Simulation summary

Crystal  Space group  Case  Functional  Remark  Result  expt.
Hf3S4Se2  #8  ultrathin sheet, thickness of 2 layers  PBE0@PBE  -  electron affinity 4.48 eV  -
beta-Si3N4  P63/m  (0001) surface, 4.4 Å film  PBE  -  surface energy 2.81 J/m2  Si3N4 (phase not stated): mean surface energy 1.8 J/m² (powder, clean, not oxidised)
rock salt YP  #225  Zr substitutional on Y, dopant: Zr, 25%  r2SCAN  -  lattice constant a 5.567 Å; mean distance from the doped site to its 6 nearest neighbours 2.784 Å; change in volume per atom -5.926 %  -
ordered WS0.5Se1.5  #11  ultrathin sheet, 1 ML  PBE+D3(BJ)  -  mean distance to the nearest neighbour 2.474 Å; height between the outermost atoms 3.425 Å; lattice constant a 3.254 Å; lattice constant b 5.632 Å  -
pyrite-type PtBi2(001) surface  #205  6.7 Å slab  r2SCAN  -  density of states within about 0.2 eV of the Fermi level 0.276 states/eV per atom  -
CdInAlO4  #160  neutral O monovacancy (site 2 of 4), 28-atom simulation cell, with respect to the elemental phases  MACE-MPA-0 (machine-learned potential)  -  formation energy 4.37 eV  -
ordered Hf0.5Zr0.5N  #123  -  PBE  -  volume 11.9 Å³/atom  -
Al4P2AsSb  #6  -  PET-OMat-S+D3(BJ) (machine-learned potential)  -  shear modulus (Hill average) 35.66 GPa; Young's modulus (Hill average) 91.89 GPa; highest zone-centre vibration of the computed cell 422.8 cm⁻¹; Poisson's ratio (Hill average) 0.288; Vickers hardness (empirical estimate) 5.384 GPa; longitudinal speed of sound in a polycrystal 6.010 km/s  -
IrPtNi2Si4  Pm  Al substituting for Ni (site 2 of 2), 1 in 8  PBEsol  -  substitution energy 1.62 eV  -
Sb2Se3  Pnma  sheet, 1 layer  LDA  doubtful  mean electron effective mass 0.13 m_e  -
ordered GaP0.6As0.4(11-20) surface  #160  7.8 Å slab  PBEsol  -  surface energy 0.77 J/m2  -
CdSe2O5(001) surface  #15  7.8 Å slab  PBEsol  -  mean distance to the nearest neighbour 1.767 Å; distance between the film's outermost nuclei 6.819 Å; shortest distance between two atoms 1.670 Å  -